{"compound": "Fe2GeO5", "space_group": "Cmcm", "method": "GGA-PBEsol", "magnetization M [Bohr magnetons per atom]": 0.97}